Computed values

La3FeGa3Ge2 in P-62m was studied in PET-OMat-S (machine-learned potential) (remark: without LO-TO splitting), where its highest zone-center phonon frequency equals 175 cm-1. Within DFT (LDA), the (11-20) MgSc4PdCu2 surface in R-3m (7.0 Å slab) is found to have a computed band gap of 0.00 eV. Within N12, Mg2AgInSe4 in I-42m is found to have an elastic constant C33 of 57.03 GPa, an elastic constant C44 of 22.23 GPa, a Poisson's ratio (Hill average) of 0.352, a longitudinal speed of sound in a polycrystal of 3.864 km/s, a transverse speed of sound in a polycrystal of 1.845 km/s and an elastic Debye temperature of 206.8 K. the (010) Cu2ZnSnSeTe3 surface in Cm (12.7 Å slab) was studied in DFT-HSE06, where its ionization energy equals 5.19 eV. the (010) V9Ir surface in C2/m (4.2 Å slab) was studied in DFT-r2SCAN, where its mean distance to the nearest neighbour equals 2.399 Å, its distance between the film's outermost nuclei equals 2.017 Å and its shortest distance between two atoms equals 2.337 Å. Within DFT-PBEsol, SrBa2PbTe4 in P2/m is found to have a volume of 38.3 Å³/atom. the (110) zinc-blende InP surface in F-43m (10.4 Å slab) was studied in DFT-r2SCAN, where its electron affinity equals 4.01 eV. Experiment gives it an electron affinity of 4.38 eV (single crystal, (110) face, photoelectric threshold minus gap). Mo3VSeTe7 in P3m1 was studied in BEEF-vdW, where its largest spin moment on one atom equals 1.021 μB. Within DFT-HSE06, LaTiSi in P4/nmm is found to have a density of states within about 0.4 eV of the Fermi level of 0.772 states/eV per atom. the (010) TiSi surface in Cmmm (6.2 Å slab) was studied in DFT-PBEsol, where its work function equals 3.65 eV. Substitutional Si on the As site (site 4 of 7) in Ga4Al3As7 in Imm2 (substitution level 1/14) was studied in DFT-r2SCAN, where its lattice constant a equals 3.998 Å, its lattice constant b equals 3.999 Å, its lattice constant c equals 39.89 Å, its mean distance from the doped site to its 4 nearest neighbours equals 2.405 Å and its change in volume per atom equals -0.144 %. Within DFT-PBEsol, the neutral H interstitial in KNa2Cu3P2 in R-3m (32-atom cell, chemical potentials of the pure elements) is found to have a formation energy of 0.62 eV.